First-principles data

Ga4 La1 Pt4 Y1 (space group P4mm, No. 99), under an applied pressure of 16 GPa
functional: PBE
remark: doubtful
density of states at the Fermi level: 0.551 states/eV per atom